{"compound": "wolframite-type manganese(II) molybdate", "space_group": "P2/c", "method": "HSE06", "computed electronic band gap [eV]": 2.81}
{"compound": "tetragonal Dy1 Ga4 Nb2", "space_group": "I4/mmm", "method": "r²SCAN", "remark": "4f levels left out", "computed electronic band gap [eV]": 0.00}
{"compound": "BaZnSiO4", "space_group": "P63", "method": "HSE06", "computed electronic band gap [eV]": 5.45}
{"compound": "tetragonal Ag1 Cu1 Hg1 Se4 Si1", "space_group": "I-4", "method": "HSEsol", "computed electronic band gap [eV]": 0.91}
{"compound": "rhombohedral Ca1 Mg1 O6 Ti2", "space_group": "R3", "system": "start: r²SCAN", "method": "GW (G0W0 from r²SCAN)", "computed electronic band gap [eV]": 5.92}
{"compound": "orthorhombic Al1 Cl8 Nb1", "space_group": "Cmcm", "method": "evGW0", "computed electronic band gap [eV]": 5.22}
{"compound": "XeNO3F", "space_group": "P21/c", "method": "HSE06", "computed electronic band gap [eV]": 4.41}
{"compound": "trigonal Bi2 S6 Sr5 Te2", "space_group": "P-3m1", "method": "HSE06", "computed electronic band gap [eV]": 1.60}